compound  symmetry  case  lab value  functional  remark  result
LiPt2Y  I4/mmm  on the lattice of YPt2Cu  -  hybrid DFT (HSE06)  -  theoretical band gap 0.00 eV
Sc2Cu2GeSn  P3m1  -  -  SCAN  -  formation energy -0.70 eV/atom
CsZn4Bi3  P4/mmm  -  -  DFT (r2SCAN)  -  volume 29.9 Å³/atom
TlMgLiO3  Imm2  -  -  r2SCAN+rVV10  -  hole mass (harmonic mean over directions) 1.861 m_e
Si7C  Pmm2  +2.4% uniaxial strain along [010]  -  DFT (PBEsol)  without LO-TO splitting  highest zone-center phonon frequency 680 cm-1
Al3Ru4W  Pmmm  -  -  DFT-LDA  -  volume 13.4 Å³/atom
AlIr  P3m1  -  -  WC  -  theoretical band gap 0.00 eV
SnAu2Cd  Fm-3m  -  -  hybrid DFT (HSE06)  without LO-TO splitting  highest zone-center phonon frequency 93 cm-1
Pd2CaP4  I4/mmm  -  -  hybrid DFT (HSE06)  without LO-TO splitting  highest zone-center phonon frequency 563 cm-1
BeRb2Cs2AsP  R3m  -  -  DFT (PBEsol)  -  bulk modulus 15 GPa
orthorhombic platinum silicide  -  -  band gap 0 eV (B31, a metal, no gap)  DFT (r2SCAN)  -  theoretical band gap 0.00 eV
CoFeWSi  F-43m  -  -  optB88-vdW  -  density of states within about 0.2 eV of the Fermi level 1.025 states/eV per atom; mean Fermi velocity 2.324 10⁵ m/s; spin polarisation near the Fermi level -20.69 %; largest spin moment on one atom 1.286 μB
SnCo4Zr  F-43m  -  -  PBEsol+DMFT  -  largest lasting moment of a d shell in the paramagnet 0.429 μB; largest instantaneous moment of a d shell 1.500 μB; mass enhancement of the quasiparticles 1.684
pyrite-type germanium dioxide  -  -  GeO2 (phase not stated): formation enthalpy -551 kJ/mol (298 K)  DFT (PBEsol)  -  formation energy -1.59 eV/atom
Sr2NaO6I  R-3  -  -  DFT-LDA  -  mean electron effective mass 0.62 m_e
CuNi2W  P4/mmm  -  -  r2SCAN+rVV10  -  theoretical band gap 0.00 eV